Q: What does LDA give for Y3ZnAg2 (No. 164) (remark: doubtful: it includes the strain energy of another functional's geometry)?
A: The E_mix (ref. YAg and YZn, both Pm-3m) is 1.463 meV per atom.